Ir monomer at an A step (square microfacet) on Cu(111) by transition-state theory on PBEsol with r²SCAN+rVV10's prefactor (remark: the same calculation in r2SCAN+rVV10 missed its lab check on barriers; the adatom is metastable, as it's lower once it enters or rearranges the surface; the prefactor is assumed, and may be tenfold off; only a scale, as the barrier is under 3 kT) → rate per path of descending the step by exchange (25 °C) 8.1e+11 s⁻¹, rate per path of descending the step by exchange (100 °C) 9.8e+11 s⁻¹, rate per path of descending the step by exchange (250 °C) 1.2e+12 s⁻¹, rate per path of descending the step by exchange (400 °C) 1.4e+12 s⁻¹
one adsorbed Ir atom at an A-type step (square microfacet) of Ir(111) with an alternating Ir–Al step edge by transition-state theory on PBEsol with r²SCAN+rVV10's prefactor (remark: the same calculation in r2SCAN+rVV10 missed its lab check on barriers; the adatom is metastable, as it's lower once it enters or rearranges the surface; the added element's arrangement is assumed; the prefactor is assumed, and may be tenfold off) → rate per path of descending the step by exchange (25 °C) 6e+10 s⁻¹
single Rh adatom at a B-type step on Rh(111) with 50% Ru in the edge row, at every other site by transition-state theory on RPBE with PBEsol's prefactor (remark: the same calculation in r2SCAN+rVV10 missed its lab check on barriers; the added element's arrangement is assumed; the prefactor is assumed, and may be tenfold off) → rate per path of descending the step by exchange (25 °C) 320000 s⁻¹, rate per path of descending the step by exchange (100 °C) 7.8e+06 s⁻¹, rate per path of descending the step by exchange (250 °C) 2.9e+08 s⁻¹, rate per path of descending the step by exchange (400 °C) 2.2e+09 s⁻¹
homoepitaxial Mo adatom at a close-packed step of Mo(110), Mg solute atoms sitting in every other site of the step edge by transition-state theory on r²SCAN+rVV10 (remark: this method missed its lab check on barriers; the adatom is metastable, as it's lower once it enters or rearranges the surface; the slab's magnetism may be an artefact; the added element's arrangement is assumed; the prefactor is assumed, and may be tenfold off) → rate per path of descending the step by exchange (25 °C) 990 s⁻¹, rate per path of descending the step by exchange (100 °C) 72000 s⁻¹, rate per path of descending the step by exchange (250 °C) 9.7e+06 s⁻¹, rate per path of descending the step by exchange (400 °C) 1.5e+08 s⁻¹